Simulation summary

Formula, Symmetry, Case, Functional, Remark, Result
AgCuHgSiSe4, I-4, -, HSE06 hybrid DFT, -, calculated E_gap 0.9 eV
AlMn5, Cmmm, -, r2SCAN meta-GGA, the magnetic order is undecided, largest atom-resolved magnetic moment 3.70 μB; saturation magnetic polarisation J_s 0.28 T; modulus of the electron spin polarization P(E_F) 12 %
VLi4S4, Pnma, -, r2SCAN+rVV10, the magnetic order is undecided, largest atom-resolved magnetic moment 0.89 μB; saturation magnetic polarisation J_s 0.07 T; modulus of the electron spin polarization P(E_F) 100 %; FM stabilisation energy against the most favourable competing order 0.0 meV per magnetic atom
Ni7Co4Fe, P4/mmm, "neutral vacant nickel site, in the nickel-rich limit", r2SCAN meta-GGA, -, formation energy 1.6 eV
YNiGe2, Cmcm, "(001) surface, no spin", r2SCAN meta-GGA, -, surface energy σ 1.1 J m⁻²
CdMg2O3, Immm, -, r2SCAN meta-GGA, -, mass density 5.41 g cm⁻³; energy relative to competing phases 84 meV/atom; crystal binding energy relative to isolated atoms 4.49 eV atom⁻¹
Zr4N5, C2/m, hydrogen at an interstitial site, r2SCAN meta-GGA, in a cell of 18 atoms, interstitial hydrogen binding energy -0.53 eV; ΔV_rel(H_i) 0.8 Å3
Bi4O7, P-1, -, r2SCAN meta-GGA, -, position of the hole polaron level relative to the valence band edge 0.98 eV; STH binding energy 0.401 eV
(0001) Pd3Mo surface, R-3m, -, r2SCAN+rVV10, -, surface energy σ 1.8 J m⁻²
Ba2Sc2O5, Pbam, -, r2SCAN meta-GGA, -, "energy of the next band above the CBM at the same k-point, relative to the CBM 0.16 eV; minimum splitting between the top two valence bands near the VBM 0.00 eV; smallest principal effective mass of holes 2.67 m0; hole effective mass in the heaviest direction 26.72 m0; depth of the highest opposite-spin valence state below the valence band maximum 0.00 eV; splitting between the top two valence bands at the VBM 0.00 eV"
MoZn16Sn15Sb16As16, P1, -, r2SCAN+rVV10, -, mass density 5.69 g cm⁻³; energy relative to competing phases 43 meV/atom; crystal binding energy relative to isolated atoms 2.92 eV atom⁻¹
Fe5Ge, P-3m1, -, r2SCAN meta-GGA, -, elongation of the equilibrium crystal habit 1; ECS flatness 1.04; Wulff-shape surface energy Σγ_hkl A_hkl/ΣA_hkl 2.104 J m⁻²; formation energy E_f of 5 nm NPs 0.140 eV atom⁻¹; sphericity Ψ of the equilibrium particle shape 0.97
NaCuTiS3, Pnma, (100) surface, r2SCAN meta-GGA, -, ionization potential (IP) 3.4 eV
AlZnSbTe, R3m, -, r2SCAN+rVV10, -, mass density 4.94 g cm⁻³; crystal binding energy relative to isolated atoms 3.06 eV atom⁻¹
Sc3SbSe2, R-3m, -, r2SCAN meta-GGA, -, calculated E_gap 0.0 eV
Pt3Cu3S8, R-3m, neutral vacant copper site, r2SCAN meta-GGA, -, net magnetic moment of the vacancy supercell relative to the pristine supercell 0.02 μB